r²SCAN predicts that the orthorhombic Sm₂Ir₂Cd (101) surface (space group Immm, No. 71) has a work function of 3.1 eV.
r²SCAN predicts that interstitial O in Ba3Ti2O6 (space group I4/mmm) (remark: in a cell of 22 atoms) has a binding energy (BE) of one additional O atom of 6.17 eV and a ΔV on adding one O atom of -0.2 Å3.
r²SCAN predicts that the (0001) surface of ε-NiIn (space group P6/mmm) has a r2SCAN-calculated adsorption energy E_ads for H₂O of -0.32 eV, a r2SCAN-calculated adsorption energy E_ads for NH₃ of -0.64 eV and an E_ads(H₂O) − E_ads(NH₃) (r2SCAN) of 0.319 eV.
r²SCAN predicts that the (130) surface of Y3IrO (space group Cmcm) has a specific surface energy of 1.1 J/m2.
r²SCAN predicts that tetragonal trizinc diarsenide (Zn₃As₂) (space group P4₂/nmc, No. 137) has an enthalpy of formation of -0.2 eV per atom. Experimentally, Zn3As2 (P42/nmc) has a formation enthalpy of -136 kJ/mol.
r²SCAN gives the C11b tungsten silicide (101) surface (remark: on (101), C next to W, O to Si) an E_a(CO₂* dissociation, r2SCAN) of 0.74 eV and an E_FS(CO₂ dissociation, adjacent fragments, r²SCAN) of -0.22 eV.
G0W0 from r²SCAN, with the vacuum from r²SCAN predicts that the (001) surface of MgAlH5 (space group C2221) has an EA (G0W0) of 2.24 eV and a G₀W₀ ionization energy (IE) of the lowest-energy facet of 7.98 eV.
r²SCAN gives Nb7Te6 (space group P-1) a shear modulus μ of 32 GPa and a Young's modulus (Y) of 79 GPa.
HSE gives orthorhombic CdGe₂O₅ (space group Cmcm, No. 63) an enthalpy of formation of -1.5 eV per atom.
r²SCAN+D4 gives rhombohedral Li₄F₃ (space group R-3m, No. 166) an interlayer sliding barrier of 0.92 meV/Å² and a sliding energy barrier (higher value if there are two interlayer gaps) of 0.92 meV/Å².
r²SCAN gives the (10-14) surface of Ba3SrNb2O9 (space group P63/m) an ionization potential (IP) of 5.0 eV.
r²SCAN gives the (100) surface of MgGa2Te4 (space group I-4) a specific surface energy of 0.4 J/m2.
r²SCAN+U gives monoclinic Ca₄MnO₅ (space group C2/m, No. 12) a largest local moment of 4.35 Bohr magnetons, a saturation magnetic polarisation J_s of 0.00 T and an energy of the lowest non-ferromagnetic order relative to the ferromagnetic state of -2 meV per magnetic atom.
r²SCAN gives the tetragonal Tb₂Ni₂Sn (100) surface (space group P4/mbm, No. 127) (spin-paired calculation) a work function of 3.0 eV.
GGA-PBEsol predicts that tetragonal Sr₅Tl₃ (space group I4/mcm, No. 140) has a volume of 38 Å3/atom.
G0W0 from r²SCAN gives trigonal In₂HfF₆ (space group P-3m1, No. 164) (against: water) a theoretical G0W0 band gap of 2.80 eV.